Computed values

HfZrTi2W8 [P3m1], neutral W-on-Ti antisite (next to 3 Ti, 12 W and 1 Zr), 36-atom cell; r2SCAN+rVV10; mean density of states in a window of roughly ±0.4 eV centred on EF: 0.510 states/eV per atom
alpha-MgH2 [P42/mnm], (001) surface, 13.5 Å film; HSE06; electron affinity: 1.7 eV
orthorhombic MoWC [P2₁2₁2, no. 18], (010) surface plane, 10.5 Å thick film; vdW-DF-cx; E_vac − EF: 3.4 eV
rock-salt ZnO [Fm-3m]; PBEsol; low-frequency dielectric constant: 25; vs lab value: ZnO (P63mc): static permittivity = 8.84 (300 K, for longitudinal acoustic mode)
tetragonal GaTlSeTe [P4/mbm, no. 127], (100) surface plane, 4.2 Å thick film; PW91; calculated bandgap energy: 1.0 eV
trigonal HgCdMgSe₃ [P3m1, no. 156], neutral Mg vacancy (VMg), 24-atom simulation cell, with respect to the elemental phases; PBEsol; E_f: 4.5 eV
rhombohedral ordered AlP₀.₅As₀.₅ [R3m, no. 160], neutral interstitial H (Hᵢ), 28-site supercell; r2SCAN; net μ_spin per cell: 1.002 μB; maximum spin magnetic moment on a single atom: 0.100 μB
aluminum nitride, (101̄0) surface plane, 8.1 Å thick film; PBEsol; E_vac − E_VBM: 5.7 eV; vs lab value: AlN (P63mc): ionisation energy = 9.5 eV (air-exposed epitaxial film, unchanged after sputter and anneal, synchrotron ARUPS)
FeCo2Zn [P4/mmm]; PET-OMat-S (machine-learned potential); bulk modulus: 166 GPa
monoclinic Ga₄InAlP₄As₂ [Cm, no. 8], (010) surface plane, 11.9 Å thick film; PBEsol; mean distance to the closest neighbouring atom: 2.376 Å; separation of the film's two opposite outermost atomic planes: 10.67 Å; shortest interatomic distance: 2.334 Å
NbNi3 [Pmmn], (100) surface, 8.4 Å film; PET-MAD-S 1.6 (machine-learned potential); surface formation energy: 2.4 J m⁻²
triclinic AlGaIn₄P₆ [P1, no. 1]; PBEsol; lattice parameter a: 4.049 Å; cell parameter along the b axis: 8.098 Å; lattice parameter c: 9.087 Å
trigonal ordered AlAs₀.₅Sb₀.₅ [P3m1, no. 156], neutral Sb vacancy (VSb), 36-atom simulation cell, with respect to the elemental phases; PBEsol; E_f: 2.8 eV
trigonal InZnNiSb [P3m1, no. 156]; PBE; mean density of states in a window of roughly ±0.2 eV centred on EF: 0.392 states/eV per atom; avg. Fermi velocity vF: 7.707 10⁵ m/s
magnesium titanate, (0001)-oriented slab, roughly 9 Å in thickness, outermost Ti sites occupied by Sn; PBE; E_vac − E_VBM: 5.7 eV
titanium nitride, neutral interstitial O (Oᵢ), supercell of 32 atoms, under titanium-rich conditions; r2SCAN; E_f: 2.2 eV